Relaxed structures from a DFT study of Sr on Hf's site next to interstitial H in HfO2 (P21/c)

They can include metastable forms and reference structures, such as a clean host or a free molecule. Learned potentials proposed many of the starting structures, and made any amorphous part.

A periodic cell (HHf47O96Sr, charge -1), relaxed in HSE06:
145
Lattice="-4.2463 10.3485 -5.2284 4.2463 10.3485 5.2284 11.134 -5.1742 -5.2284" pbc="T T T"
Hf 7.813 7.509 -8.913
O 6.22 6.413 -7.952
O 6.705 3.901 -7.772
O 6.715 9.064 -7.737
O 3.402 6.863 -7.052
O 8.497 1.721 -6.963
O 8.536 6.896 -7.031
Hf 5.095 2.81 -6.766
Hf -0.001 7.996 -6.764
Hf 5.1 7.986 -6.75
Hf 7.316 0.167 -6.379
Hf 2.181 5.387 -6.323
Hf 7.315 5.384 -6.317
Hf 2.193 10.597 -6.289
Hf 7.352 10.566 -6.303
O 9.115 -0.877 -6.059
O 3.804 4.242 -6.022
O 9.05 4.306 -6.027
O 3.916 9.447 -6.007
O -1.187 9.485 -6.025
O 9.068 9.474 -6.033
O 5.713 1.231 -5.48
O 10.908 11.681 -5.359
O 10.905 -3.853 -5.34
O 10.876 1.315 -5.323
O 6.093 4.011 -5.289
O 0.615 6.517 -5.339
O 10.922 6.525 -5.342
O 5.755 6.566 -5.341
O 0.622 11.7 -5.28
O 5.803 11.67 -5.314
O 1.109 9.016 -5.113
O 6.262 9.041 -5.124
O 8.063 6.023 -4.416
O 2.921 6.068 -4.437
O -2.171 11.189 -4.411
O 8.11 11.239 -4.436
O 8.05 0.571 -4.341
O 2.912 11.177 -4.348
Hf 4.622 4.988 -4.153
Hf 9.805 10.132 -4.156
Hf 9.961 -0.28 -4.146
Hf 9.832 4.978 -4.139
Hf -0.444 10.131 -4.129
Hf 4.662 10.14 -4.142
Hf 9.82 15.297 -4.147
H 7.637 -0.128 -3.815
Hf 12.027 2.397 -3.676
Sr 6.883 2.509 -3.73
Hf 12.038 7.539 -3.707
Hf 1.759 7.563 -3.697
Hf 6.894 7.555 -3.718
Hf 1.76 12.725 -3.687
Hf 6.892 12.717 -3.701
Hf 12.027 12.727 -3.702
O 8.641 -1.725 -3.426
O 3.464 3.452 -3.426
O 8.905 3.452 -3.369
O -1.624 8.614 -3.4
O 3.484 8.634 -3.411
O 8.625 8.637 -3.417
O -1.62 13.796 -3.417
O 3.484 13.803 -3.422
O 8.612 13.816 -3.417
O 5.313 6.506 -2.753
O 10.48 11.593 -2.776
O 10.492 1.212 -2.712
O 0.196 6.439 -2.717
O 10.458 6.434 -2.721
O 0.193 11.599 -2.705
O 5.308 11.617 -2.728
O 5.318 16.78 -2.735
O 5.178 1.166 -2.604
O 5.866 -1.269 -2.517
O 0.676 3.931 -2.508
O 11.105 3.927 -2.461
O 0.679 9.096 -2.498
O 5.804 9.118 -2.514
O 10.933 9.077 -2.51
O 0.677 14.275 -2.487
O 5.785 14.27 -2.512
O 5.632 4.071 -2.434
O 2.463 1.747 -1.791
O 12.799 1.705 -1.811
O 2.515 6.896 -1.812
O 7.632 6.89 -1.822
O 12.778 6.889 -1.82
O 7.63 12.045 -1.837
O 2.495 12.094 -1.78
O 2.519 17.258 -1.8
O 7.706 1.67 -1.622
Hf -0.88 2.788 -1.544
Hf 4.222 2.796 -1.524
Hf 9.359 2.799 -1.506
Hf -0.903 7.98 -1.51
Hf 4.241 7.984 -1.541
Hf 9.341 7.963 -1.522
Hf -0.881 13.152 -1.522
Hf 4.228 13.152 -1.529
Hf 1.339 0.211 -1.091
Hf 1.35 5.398 -1.093
Hf 6.432 5.411 -1.083
Hf 11.609 5.383 -1.085
Hf 1.341 10.564 -1.088
Hf 6.462 10.563 -1.09
Hf 1.342 15.745 -1.088
O 3.037 4.311 -0.79
O 8.161 4.317 -0.81
O 13.344 4.305 -0.8
O 8.152 9.44 -0.792
O 3.063 9.493 -0.816
O 3.057 14.672 -0.811
O 4.877 6.515 -0.115
O 10.016 6.496 -0.11
O 4.884 11.679 -0.12
O 0.298 3.806 0.106
O 5.358 3.85 0.142
O 10.485 3.847 0.119
O 0.253 9.015 0.097
O 5.37 9.015 0.107
O 10.51 8.996 0.107
O 0.25 14.197 0.117
O 5.339 14.191 0.113
O 0.264 19.352 0.103
O 2.059 6.043 0.807
O 12.349 6.039 0.803
O 7.198 6.06 0.815
O 2.072 11.199 0.813
O 7.191 11.222 0.799
O 2.066 16.382 0.826
Hf 3.788 4.963 1.087
Hf 8.905 4.955 1.076
Hf 3.801 10.13 1.078
Hf 8.928 10.166 1.09
Hf 3.792 15.315 1.09
Hf 11.146 7.514 1.526
Hf 6.031 7.56 1.531
Hf 6.013 12.725 1.521
O 2.65 8.608 1.792
O 7.75 8.649 1.821
O 2.623 13.791 1.79
O 4.466 6.432 2.493
O 4.438 11.595 2.488
O 4.942 9.099 2.722
Hf 3.37 7.972 3.693

A periodic cell (HHf47O96Sr, charge -3), relaxed in HSE06:
145
Lattice="-4.2463 10.3485 -5.2284 4.2463 10.3485 5.2284 11.134 -5.1742 -5.2284" pbc="T T T"
Hf 7.788 7.559 -8.926
O 6.207 6.424 -7.966
O 6.688 3.918 -7.775
O 6.686 9.1 -7.719
O 8.471 1.761 -6.964
O 3.402 6.86 -7.038
O 8.488 6.984 -7.045
Hf 5.107 2.811 -6.754
Hf 5.1 7.997 -6.751
Hf 0.002 8.005 -6.738
Hf 7.343 0.184 -6.296
Hf 2.191 5.398 -6.289
Hf 7.305 5.438 -6.346
Hf 2.211 10.607 -6.305
Hf 7.324 10.583 -6.308
O 9.105 4.502 -6.17
O 9.111 -0.896 -6.107
O 3.813 4.24 -6.001
O 3.916 9.447 -5.995
O -1.202 9.478 -5.992
O 9.056 9.494 -6.014
O 5.673 1.246 -5.464
O 10.903 11.685 -5.357
O 10.889 -3.867 -5.343
O 10.963 1.26 -5.339
O 6.127 4.02 -5.281
O 0.614 6.517 -5.312
O 10.924 6.543 -5.334
O 5.73 6.574 -5.346
O 0.634 11.691 -5.278
O 5.793 11.682 -5.286
O 1.105 9.02 -5.095
O 6.258 9.051 -5.104
H 9.553 2.895 -4.662
O 8.087 6.123 -4.507
O 8.073 0.6 -4.449
O 2.927 6.066 -4.415
O -2.185 11.209 -4.397
O 2.932 11.206 -4.353
O 8.109 11.259 -4.433
Hf 9.805 -0.235 -4.161
Hf 9.763 4.874 -4.174
Hf 9.8 15.298 -4.15
Hf 4.64 4.976 -4.137
Hf -0.46 10.121 -4.097
Hf 4.663 10.14 -4.124
Hf 9.805 10.143 -4.13
Hf 4.658 15.305 -4.075
Sr 7.004 2.486 -3.756
Hf 11.984 2.377 -3.707
Hf 6.904 7.549 -3.721
Hf 12.014 7.525 -3.698
Hf 1.738 7.563 -3.665
Hf 1.764 12.726 -3.664
Hf 6.888 12.712 -3.685
Hf 12.033 12.738 -3.682
O 8.66 -1.8 -3.438
O 3.459 3.454 -3.415
O -1.627 8.61 -3.384
O 3.478 8.638 -3.4
O 8.608 8.667 -3.388
O -1.623 13.815 -3.414
O 8.595 13.827 -3.4
O 3.454 13.842 -3.31
O 8.515 4.036 -2.929
O 5.325 6.501 -2.764
O 10.467 11.61 -2.764
O 10.427 1.257 -2.716
O 0.194 6.429 -2.694
O 10.472 6.401 -2.726
O 0.19 11.611 -2.7
O 5.304 11.621 -2.706
O 5.321 16.798 -2.693
O 5.207 1.182 -2.609
O 5.853 -1.275 -2.492
O 0.68 3.912 -2.5
O 11.012 3.867 -2.491
O 0.675 9.095 -2.485
O 5.802 9.119 -2.495
O 10.928 9.068 -2.492
O 0.668 14.279 -2.462
O 5.79 14.272 -2.478
O 5.628 4.052 -2.422
O 2.474 1.729 -1.787
O 12.781 1.691 -1.833
O 2.531 6.883 -1.807
O 7.655 6.852 -1.832
O 12.779 6.863 -1.813
O 7.631 12.04 -1.827
O 2.506 12.089 -1.767
O 2.522 17.254 -1.78
O 7.734 1.66 -1.639
Hf -0.877 2.776 -1.539
Hf 4.24 2.787 -1.516
Hf 9.322 2.873 -1.466
Hf 4.249 7.972 -1.535
Hf 9.353 7.958 -1.519
Hf -0.904 13.162 -1.504
Hf 4.222 13.154 -1.487
Hf -0.949 7.994 -1.381
Hf 1.334 0.209 -1.074
Hf 1.353 5.379 -1.084
Hf 6.48 5.374 -1.076
Hf 11.58 5.377 -1.101
Hf 1.331 10.561 -1.078
Hf 6.47 10.556 -1.069
Hf 1.337 15.747 -1.069
O 3.045 4.285 -0.774
O 13.304 4.279 -0.798
O 8.14 9.417 -0.769
O 3.089 9.501 -0.818
O 3.049 14.674 -0.769
O 8.061 4.198 -0.541
O 4.913 6.494 -0.127
O 10.001 6.474 -0.107
O 4.899 11.673 -0.097
O 0.266 3.805 0.102
O 10.478 3.858 0.136
O 5.371 9.005 0.126
O 10.477 8.967 0.111
O 0.391 9.067 0.089
O 0.238 14.21 0.137
O 5.338 14.192 0.138
O 0.241 19.356 0.107
O 5.358 3.839 0.165
O 12.322 6.028 0.791
O 2.101 6.061 0.804
O 7.224 6.103 0.834
O 2.094 11.221 0.814
O 7.205 11.218 0.81
O 2.055 16.38 0.848
Hf 3.797 4.964 1.09
Hf 3.787 10.12 1.086
Hf 8.962 10.172 1.104
Hf 3.784 15.312 1.124
Hf 11.151 7.534 1.533
Hf 6.042 7.565 1.544
Hf 6.02 12.713 1.535
O 2.626 8.616 1.807
O 2.623 13.776 1.795
O 7.741 8.677 1.859
O 4.473 6.438 2.497
O 4.445 11.584 2.499
O 4.929 9.094 2.74
Hf 3.349 7.965 3.688

A periodic cell (HHf47O96Sr, charge -1), relaxed in DD-r2SCAN (22% exact exchange):
145
Lattice="-4.2408 10.328 -5.2028 4.2408 10.328 5.2028 11.0645 -5.164 -5.2028" pbc="T T T"
Hf 7.744 7.498 -8.869
O 6.156 6.398 -7.907
O 6.654 3.897 -7.737
O 6.664 9.046 -7.702
O 3.346 6.87 -6.997
O 8.453 6.907 -6.973
O 8.418 1.738 -6.908
Hf 5.05 2.8 -6.733
Hf -0.023 7.976 -6.73
Hf 5.055 7.964 -6.716
Hf 7.259 0.165 -6.345
Hf 2.145 5.372 -6.291
Hf 7.259 5.369 -6.286
Hf 7.295 10.54 -6.272
Hf 2.158 10.572 -6.256
O 9.062 -0.852 -6.045
O 3.778 4.255 -6.012
O 9.004 4.322 -6.017
O -1.188 9.485 -6.012
O 3.891 9.451 -5.998
O 9.022 9.478 -6.022
O 5.66 1.229 -5.444
O 10.827 -3.842 -5.308
O 10.8 1.316 -5.29
O 6.049 4 -5.267
O 0.586 6.506 -5.307
O 10.843 6.511 -5.309
O 5.702 6.551 -5.308
O 5.75 11.648 -5.284
O 10.83 11.659 -5.326
O 0.594 11.678 -5.25
O 1.091 8.996 -5.093
O 6.219 9.018 -5.103
O 2.873 6.031 -4.394
O 7.99 5.978 -4.367
O -2.194 11.144 -4.368
O 8.039 11.192 -4.393
O 7.982 0.551 -4.299
O 2.865 11.13 -4.305
Hf 9.895 -0.276 -4.122
Hf 4.587 4.98 -4.131
Hf 9.772 4.967 -4.116
Hf -0.457 10.112 -4.107
Hf 4.625 10.121 -4.121
Hf 9.745 10.114 -4.135
Hf 9.76 15.269 -4.125
H 7.563 -0.136 -3.773
Hf 11.951 2.395 -3.659
Sr 6.841 2.506 -3.715
Hf 6.845 7.541 -3.698
Hf 11.964 7.526 -3.688
Hf 1.735 7.55 -3.679
Hf 1.736 12.702 -3.67
Hf 6.843 12.694 -3.683
Hf 11.954 12.704 -3.684
O 8.603 -1.748 -3.426
O 3.45 3.422 -3.428
O 8.889 3.394 -3.388
O -1.615 8.574 -3.4
O 3.468 8.593 -3.414
O 8.587 8.594 -3.421
O -1.609 13.745 -3.418
O 3.469 13.752 -3.428
O 8.573 13.766 -3.419
O 10.412 11.569 -2.755
O 10.426 1.203 -2.689
O 0.177 6.423 -2.697
O 10.39 6.419 -2.701
O 5.27 6.49 -2.733
O 0.174 11.573 -2.686
O 5.265 11.59 -2.709
O 5.273 16.743 -2.716
O 5.139 1.161 -2.589
O 5.834 -1.263 -2.51
O 0.669 3.924 -2.499
O 11.047 3.928 -2.453
O 0.67 9.079 -2.49
O 5.772 9.1 -2.507
O 10.876 9.062 -2.503
O 0.67 14.248 -2.481
O 5.751 14.243 -2.505
O 5.599 4.065 -2.426
O 12.713 1.724 -1.781
O 2.43 1.763 -1.763
O 2.478 6.905 -1.781
O 7.571 6.9 -1.792
O 12.693 6.898 -1.79
O 7.57 12.041 -1.808
O 2.459 12.093 -1.752
O 2.483 17.244 -1.772
O 7.641 1.694 -1.588
Hf -0.881 2.78 -1.534
Hf 4.197 2.788 -1.516
Hf 9.31 2.787 -1.501
Hf 9.291 7.944 -1.515
Hf -0.905 7.96 -1.499
Hf 4.214 7.964 -1.531
Hf -0.882 13.121 -1.513
Hf 4.201 13.121 -1.52
Hf 1.325 0.208 -1.085
Hf 1.335 5.384 -1.086
Hf 6.394 5.397 -1.078
Hf 11.546 5.371 -1.078
Hf 1.326 10.54 -1.083
Hf 6.421 10.538 -1.085
Hf 1.328 15.71 -1.083
O 3.03 4.321 -0.803
O 8.136 4.333 -0.834
O 13.29 4.32 -0.814
O 8.12 9.442 -0.808
O 3.059 9.498 -0.832
O 3.053 14.664 -0.826
O 4.843 6.503 -0.108
O 9.958 6.485 -0.103
O 4.85 11.658 -0.113
O 0.296 3.797 0.102
O 5.336 3.839 0.136
O 10.439 3.835 0.114
O 0.26 8.995 0.092
O 5.346 8.994 0.102
O 10.461 8.974 0.101
O 0.254 14.165 0.112
O 5.316 14.16 0.109
O 0.266 19.311 0.098
O 2.033 6.008 0.825
O 7.147 6.024 0.83
O 12.273 6.004 0.821
O 2.046 11.156 0.828
O 7.139 11.176 0.814
O 2.04 16.327 0.842
Hf 8.864 4.947 1.07
Hf 3.771 4.955 1.083
Hf 3.783 10.112 1.075
Hf 8.884 10.148 1.085
Hf 3.775 15.287 1.086
Hf 6.001 7.546 1.523
Hf 11.092 7.5 1.519
Hf 5.984 12.702 1.515
O 2.652 8.569 1.764
O 7.728 8.61 1.794
O 2.627 13.742 1.764
O 4.442 6.416 2.487
O 4.414 11.57 2.484
O 4.929 9.083 2.704
Hf 3.362 7.953 3.675

A periodic cell (HHf47O96Sr, charge -3), relaxed in DD-r2SCAN (22% exact exchange):
145
Lattice="-4.2408 10.328 -5.2028 4.2408 10.328 5.2028 11.0645 -5.164 -5.2028" pbc="T T T"
Hf 7.725 7.548 -8.898
O 6.151 6.409 -7.937
O 6.643 3.912 -7.757
O 6.638 9.089 -7.702
O 3.356 6.865 -7.001
O 8.411 6.996 -7.009
O 8.392 1.777 -6.926
Hf 5.07 2.801 -6.733
Hf -0.013 7.986 -6.716
Hf 5.061 7.975 -6.733
Hf 7.29 0.178 -6.281
Hf 2.163 5.384 -6.269
Hf 7.259 5.423 -6.335
Hf 2.183 10.581 -6.288
Hf 7.27 10.558 -6.291
O 9.07 4.519 -6.184
O 9.073 -0.861 -6.116
O 3.795 4.25 -6.003
O 3.896 9.445 -5.996
O -1.197 9.479 -5.991
O 9.012 9.495 -6.017
O 5.628 1.245 -5.445
O 10.818 -3.856 -5.325
O 10.892 1.262 -5.317
O 6.095 4.011 -5.272
O 0.592 6.506 -5.29
O 10.852 6.529 -5.315
O 5.684 6.559 -5.331
O 0.612 11.666 -5.262
O 5.745 11.66 -5.269
O 10.832 11.663 -5.339
O 1.095 9 -5.087
O 6.222 9.029 -5.098
H 9.447 2.896 -4.676
O 8.032 6.1 -4.496
O 8.001 0.564 -4.42
O 2.889 6.034 -4.388
O -2.199 11.165 -4.368
O 8.045 11.214 -4.407
O 2.895 11.163 -4.327
Hf 9.749 -0.229 -4.153
Hf 9.705 4.872 -4.169
Hf 4.615 4.966 -4.13
Hf -0.466 10.103 -4.088
Hf 4.633 10.121 -4.116
Hf 9.749 10.124 -4.124
Hf 9.744 15.271 -4.143
Sr 6.979 2.482 -3.758
Hf 11.925 2.371 -3.7
Hf 6.86 7.535 -3.718
Hf 11.948 7.513 -3.695
Hf 1.721 7.55 -3.659
Hf 1.748 12.701 -3.659
Hf 6.845 12.688 -3.677
Hf 11.964 12.713 -3.68
O 8.63 -1.823 -3.456
O 3.451 3.426 -3.429
O -1.612 8.567 -3.402
O 3.467 8.601 -3.412
O 8.572 8.63 -3.402
O -1.605 13.764 -3.43
O 8.561 13.778 -3.414
O 3.443 13.792 -3.314
O 8.466 4.043 -2.916
O 5.29 6.484 -2.76
O 10.402 11.584 -2.759
O 10.36 1.26 -2.714
O 0.179 6.415 -2.686
O 10.41 6.386 -2.723
O 0.179 11.585 -2.694
O 5.267 11.592 -2.699
O 5.285 16.763 -2.685
O 5.176 1.177 -2.609
O 5.826 -1.271 -2.498
O 0.679 3.906 -2.505
O 10.957 3.862 -2.498
O 0.672 9.079 -2.489
O 5.777 9.099 -2.501
O 10.877 9.051 -2.499
O 5.765 14.243 -2.48
O 0.667 14.252 -2.469
O 5.603 4.042 -2.429
O 2.449 1.743 -1.774
O 12.703 1.707 -1.817
O 7.608 6.846 -1.825
O 2.502 6.888 -1.791
O 12.697 6.874 -1.795
O 7.58 12.032 -1.814
O 2.493 17.24 -1.764
O 2.474 12.083 -1.747
O 7.68 1.675 -1.626
Hf -0.874 2.768 -1.544
Hf 4.222 2.778 -1.523
Hf 9.278 2.867 -1.468
Hf 9.308 7.935 -1.526
Hf 4.229 7.95 -1.539
Hf -0.899 13.131 -1.51
Hf 4.201 13.123 -1.487
Hf -0.948 7.974 -1.39
Hf 1.326 0.206 -1.082
Hf 1.343 5.363 -1.09
Hf 6.453 5.353 -1.086
Hf 11.521 5.361 -1.109
Hf 1.322 10.534 -1.085
Hf 6.438 10.53 -1.077
Hf 1.329 15.711 -1.077
O 3.045 4.294 -0.801
O 13.254 4.292 -0.827
O 8.112 9.41 -0.795
O 3.086 9.498 -0.842
O 3.051 14.666 -0.794
O 8.03 4.194 -0.545
O 4.889 6.478 -0.136
O 9.947 6.458 -0.114
O 4.871 11.648 -0.102
O 0.272 3.797 0.083
O 5.343 3.825 0.146
O 10.439 3.848 0.119
O 10.434 8.942 0.089
O 0.384 9.038 0.077
O 5.353 8.982 0.107
O 0.246 14.178 0.117
O 5.322 14.16 0.121
O 0.248 19.314 0.087
O 2.084 6.024 0.808
O 12.252 5.993 0.792
O 7.181 6.071 0.837
O 2.072 11.172 0.819
O 7.163 11.175 0.81
O 2.034 16.322 0.852
Hf 8.869 4.947 1.142
Hf 3.79 4.954 1.071
Hf 3.778 10.102 1.069
Hf 8.928 10.153 1.086
Hf 3.773 15.284 1.108
Hf 11.104 7.52 1.511
Hf 6.019 7.551 1.523
Hf 5.999 12.69 1.515
O 2.637 8.576 1.767
O 7.725 8.641 1.823
O 2.635 13.723 1.753
O 4.456 6.422 2.476
O 4.428 11.559 2.48
O 4.923 9.079 2.708
Hf 3.351 7.946 3.658

A periodic cell (HHf47O96Sr, charge -1), relaxed in r2SCAN:
145
Lattice="-4.2421 10.3633 -5.2226 4.2421 10.3633 5.2226 11.0983 -5.1817 -5.2226" pbc="T T T"
Hf 7.775 7.518 -8.903
O 6.18 6.418 -7.939
O 6.686 3.909 -7.764
O 6.697 9.077 -7.728
O 3.366 6.894 -7.022
O 8.487 6.929 -6.998
O 8.451 1.743 -6.933
Hf 5.073 2.814 -6.757
Hf -0.01 8.008 -6.755
Hf 5.079 7.997 -6.74
Hf 7.285 0.17 -6.371
Hf 2.159 5.396 -6.318
Hf 7.284 5.392 -6.312
Hf 2.17 10.613 -6.282
Hf 7.32 10.581 -6.297
O 9.091 -0.857 -6.071
O 3.794 4.27 -6.038
O 9.031 4.335 -6.041
O -1.183 9.518 -6.037
O 3.908 9.484 -6.023
O 9.05 9.51 -6.047
O 5.678 1.235 -5.467
O 10.857 -3.856 -5.329
O 10.828 1.321 -5.311
O 6.073 4.015 -5.285
O 0.592 6.53 -5.329
O 10.873 6.535 -5.332
O 5.719 6.575 -5.33
O 0.6 11.718 -5.271
O 5.768 11.688 -5.306
O 10.86 11.7 -5.349
O 1.106 9.026 -5.111
O 6.245 9.049 -5.12
O 8.018 6.001 -4.383
O 2.888 6.052 -4.409
O -2.189 11.182 -4.383
O 8.067 11.231 -4.407
O 8.013 0.555 -4.318
O 2.881 11.17 -4.321
Hf 9.929 -0.282 -4.136
Hf 4.604 4.994 -4.146
Hf 9.804 4.981 -4.129
Hf -0.449 10.142 -4.121
Hf 9.776 10.143 -4.149
Hf 4.644 10.151 -4.135
Hf 9.79 15.317 -4.139
H 7.59 -0.141 -3.792
Hf 11.982 2.399 -3.674
Sr 6.859 2.511 -3.729
Hf 11.997 7.547 -3.704
Hf 1.742 7.572 -3.694
Hf 6.866 7.562 -3.715
Hf 1.745 12.741 -3.685
Hf 6.863 12.733 -3.699
Hf 11.985 12.742 -3.7
O 8.629 -1.756 -3.442
O 3.463 3.433 -3.444
O 8.911 3.411 -3.398
O -1.615 8.604 -3.414
O 3.479 8.623 -3.429
O 8.61 8.624 -3.436
O -1.609 13.793 -3.433
O 3.48 13.8 -3.442
O 8.596 13.812 -3.434
O 10.436 11.608 -2.768
O 10.45 1.207 -2.701
O 0.178 6.444 -2.709
O 10.415 6.441 -2.713
O 5.283 6.512 -2.746
O 0.175 11.611 -2.698
O 5.277 11.629 -2.721
O 5.286 16.801 -2.729
O 5.15 1.164 -2.6
O 5.855 -1.266 -2.518
O 0.678 3.938 -2.506
O 11.082 3.942 -2.461
O 0.68 9.11 -2.497
O 5.792 9.131 -2.515
O 10.909 9.093 -2.51
O 0.679 14.297 -2.488
O 5.772 14.292 -2.513
O 5.618 4.079 -2.432
O 12.746 1.73 -1.785
O 2.44 1.768 -1.768
O 2.489 6.928 -1.786
O 7.593 6.922 -1.797
O 12.728 6.92 -1.796
O 2.47 12.133 -1.757
O 7.59 12.083 -1.813
O 2.494 17.303 -1.777
O 7.662 1.7 -1.593
Hf -0.879 2.794 -1.538
Hf 4.21 2.801 -1.518
Hf 9.334 2.802 -1.503
Hf -0.903 7.992 -1.503
Hf 4.227 7.996 -1.536
Hf 9.317 7.976 -1.518
Hf -0.88 13.171 -1.517
Hf 4.215 13.171 -1.524
Hf 1.327 0.213 -1.091
Hf 1.338 5.408 -1.091
Hf 6.409 5.422 -1.083
Hf 11.573 5.394 -1.084
Hf 1.329 10.58 -1.089
Hf 6.435 10.579 -1.091
Hf 1.331 15.768 -1.089
O 3.036 4.336 -0.809
O 8.152 4.346 -0.837
O 13.32 4.334 -0.819
O 3.065 9.529 -0.837
O 8.137 9.474 -0.814
O 3.059 14.714 -0.831
O 4.851 6.525 -0.111
O 9.978 6.507 -0.106
O 4.857 11.699 -0.116
O 0.302 3.808 0.104
O 10.466 3.848 0.116
O 5.35 3.851 0.138
O 0.263 9.025 0.094
O 5.362 9.024 0.104
O 10.487 9.005 0.103
O 0.258 14.213 0.114
O 5.332 14.208 0.111
O 0.271 19.376 0.101
O 2.038 6.029 0.83
O 7.164 6.045 0.835
O 12.301 6.024 0.826
O 2.052 11.194 0.833
O 7.156 11.215 0.819
O 2.046 16.384 0.846
Hf 3.779 4.967 1.089
Hf 8.884 4.959 1.076
Hf 3.792 10.142 1.08
Hf 8.904 10.179 1.091
Hf 3.784 15.335 1.092
Hf 11.114 7.522 1.522
Hf 6.01 7.567 1.527
Hf 5.993 12.741 1.519
O 2.653 8.598 1.77
O 7.741 8.639 1.799
O 2.629 13.789 1.769
O 4.445 6.437 2.494
O 4.417 11.608 2.491
O 4.939 9.114 2.716
Hf 3.365 7.985 3.691

A periodic cell (HHf47O96Sr, charge -3), relaxed in r2SCAN:
145
Lattice="-4.2421 10.3633 -5.2226 4.2421 10.3633 5.2226 11.0983 -5.1817 -5.2226" pbc="T T T"
Hf 7.756 7.568 -8.933
O 6.174 6.429 -7.969
O 6.674 3.924 -7.783
O 6.669 9.121 -7.729
O 8.425 1.782 -6.95
O 3.376 6.89 -7.025
O 8.443 7.021 -7.032
Hf 5.093 2.814 -6.757
Hf 5.084 8.009 -6.757
Hf 0 8.018 -6.741
Hf 7.283 5.445 -6.361
Hf 7.315 0.182 -6.306
Hf 2.177 5.407 -6.296
Hf 2.196 10.622 -6.312
Hf 7.295 10.599 -6.316
O 9.098 4.535 -6.211
O 9.101 -0.867 -6.141
O 3.811 4.265 -6.029
O -1.191 9.513 -6.017
O 3.913 9.478 -6.021
O 9.04 9.528 -6.042
O 5.647 1.25 -5.466
O 5.7 6.583 -5.352
O 10.862 11.704 -5.36
O 10.848 -3.87 -5.347
O 10.922 1.266 -5.339
O 6.12 4.026 -5.289
O 0.598 6.529 -5.313
O 10.882 6.553 -5.339
O 0.619 11.707 -5.283
O 5.764 11.699 -5.291
O 1.11 9.03 -5.105
O 6.248 9.059 -5.116
H 9.481 2.911 -4.702
O 8.058 6.119 -4.51
O 8.031 0.568 -4.437
O 2.904 6.054 -4.402
O -2.195 11.204 -4.383
O 8.072 11.252 -4.421
O 2.911 11.201 -4.341
Hf 9.781 -0.235 -4.168
Hf 9.736 4.882 -4.188
Hf 9.775 15.317 -4.157
Hf 4.632 4.98 -4.144
Hf -0.46 10.132 -4.102
Hf 4.652 10.151 -4.13
Hf 9.78 10.153 -4.137
Hf 4.648 15.323 -4.076
Sr 6.995 2.486 -3.77
Hf 11.955 2.376 -3.716
Hf 11.979 7.534 -3.71
Hf 1.728 7.571 -3.675
Hf 6.88 7.556 -3.735
Hf 1.755 12.739 -3.673
Hf 6.865 12.726 -3.693
Hf 11.995 12.751 -3.696
O 8.653 -1.828 -3.47
O 3.465 3.436 -3.445
O -1.613 8.598 -3.417
O 3.479 8.629 -3.428
O 8.596 8.658 -3.417
O -1.605 13.811 -3.445
O 8.585 13.824 -3.429
O 3.456 13.836 -3.333
O 8.492 4.05 -2.935
O 5.303 6.506 -2.771
O 10.428 11.622 -2.771
O 10.384 1.264 -2.726
O 0.18 6.436 -2.698
O 10.436 6.406 -2.737
O 0.18 11.624 -2.706
O 5.28 11.631 -2.711
O 5.297 16.821 -2.698
O 5.188 1.181 -2.62
O 5.848 -1.274 -2.506
O 0.69 3.92 -2.513
O 10.992 3.875 -2.505
O 0.681 9.109 -2.497
O 5.797 9.131 -2.509
O 10.91 9.081 -2.506
O 0.676 14.302 -2.476
O 5.785 14.293 -2.488
O 5.624 4.056 -2.435
O 2.459 1.75 -1.778
O 12.736 1.713 -1.821
O 2.512 6.913 -1.795
O 7.63 6.869 -1.831
O 12.733 6.897 -1.8
O 2.485 12.125 -1.751
O 7.601 12.075 -1.818
O 2.503 17.3 -1.767
O 7.701 1.682 -1.628
Hf -0.87 2.782 -1.548
Hf 4.235 2.791 -1.525
Hf 9.305 2.882 -1.471
Hf 4.242 7.983 -1.543
Hf 9.334 7.966 -1.531
Hf -0.898 13.182 -1.514
Hf 4.215 13.172 -1.492
Hf -0.947 8.004 -1.394
Hf 1.329 0.212 -1.088
Hf 1.347 5.387 -1.097
Hf 6.464 5.381 -1.089
Hf 11.548 5.385 -1.116
Hf 1.325 10.575 -1.091
Hf 6.452 10.57 -1.082
Hf 1.332 15.77 -1.082
O 3.052 4.31 -0.806
O 13.284 4.306 -0.832
O 8.131 9.443 -0.801
O 3.093 9.532 -0.848
O 3.058 14.716 -0.801
O 8.05 4.216 -0.555
O 4.895 6.502 -0.138
O 9.967 6.481 -0.117
O 4.879 11.689 -0.105
O 0.277 3.808 0.085
O 5.358 3.837 0.149
O 10.466 3.859 0.122
O 5.369 9.012 0.109
O 10.462 8.973 0.092
O 0.393 9.069 0.078
O 0.25 14.226 0.12
O 5.338 14.208 0.124
O 0.253 19.38 0.09
O 2.088 6.044 0.814
O 12.281 6.013 0.797
O 7.196 6.091 0.845
O 2.078 11.21 0.824
O 7.18 11.212 0.815
O 2.04 16.378 0.857
Hf 3.797 4.967 1.078
Hf 3.786 10.132 1.074
Hf 8.949 10.183 1.092
Hf 3.781 15.331 1.114
Hf 11.126 7.541 1.516
Hf 6.028 7.573 1.529
Hf 6.009 12.729 1.519
O 2.639 8.605 1.772
O 7.738 8.67 1.827
O 2.637 13.771 1.758
O 4.459 6.444 2.484
O 4.431 11.598 2.487
O 4.933 9.111 2.721
Hf 3.354 7.978 3.674
